Computed values

1. Bi$_3$SbSe$_6$ (P2$_1$/m), neutral selenium monovacancy ($\mathrm{V_{Se}}$): r²SCAN+D4 vacancy-induced change in total magnetic moment 0.00 μB
2. MnCoAl$_2$ (P4/mmm), (102)-oriented surface, slab: large: learned potential, on a structure that it relaxed and DFT didn't C adsorption energy from a machine-learned potential (geometry optimized with that potential, not DFT) 2.319 eV, CH$_3$ adsorption energy E$_{ads}$ by machine-learned force field (MLFF-optimised geometry, not re-optimised with DFT) 0.41 eV, adsorption energy difference (C minus CH$_3$) from a machine-learning interatomic potential at its own optimized geometry without DFT reoptimization 1.91 eV
3. Ba$_3$AlSb$_3$ (Cmce): DD-r²SCANH with spin-orbit coupling DD-r²SCANH E$_g$(min. direct) − E$_g$(fundamental) 0.00 eV
4. Cu2MgSiTe4 (I-42m): DFT (r2SCAN) formation energy from the elements -0.34 eV atom⁻¹
5. inverse spinel NiFe$_2$O$_4$ (Imma), (110)-oriented surface: DFT (r2SCAN) (remark: may be polar) surface energy σ 1.51 J/m²
6. InAsTe$_3$ (P2$_1$/m): hybrid DFT (HSE06) calculated band gap 0.10 eV
7. Ni$_7$Ru (Fm$\bar{3}$m): DFT (r2SCAN) largest local moment 1.49 μB, saturation magnetic polarisation J$_s$ 0.95 T, spin polarization ratio at the Fermi energy (absolute value) 63 %, E(lowest non-FM order) − E(FM) 62 meV per magnetic atom
8. monoclinic AlNbO$_4$: hybrid DFT (HSE06) calculated band gap 4.67 eV
9. Be$_8$PbSn$_7$As$_{12}$P$_4$ (P1), (2$\bar{1}$0)-oriented surface: DFT (r2SCAN) (remark: may be polar) surface energy σ 0.88 J/m²
10. Rb$_2$RuONI$_5$ (Pnma): r²SCAN+rVV10 incompressibility 14 GPa
11. MgPdF$_6$ (R$\bar{3}$): r²SCAN+rVV10 shear modulus 35 GPa, Young's modulus 84 GPa
12. Li$_3$Ga$_{14}$ (R3m): r²SCAN+rVV10 calculated density 4.99 g/cm³, energy relative to competing phases 17 meV/atom, atomization energy per atom 2.94 eV atom⁻¹, DOS at the Fermi level 0.25 per eV per atom